First-principles data

Bi3S4 in #166
functional: RPBE
remark: on (0001)
EDL capacitance calculated with the RPBE functional: 12.4 μF/cm²
E_pzc from RPBE: -0.26 V

AsHgSbSn3 in #11
functional: RPBE
remark: on (100)
EDL capacitance calculated with the RPBE functional: 15.0 μF/cm²
E_pzc from RPBE: -0.68 V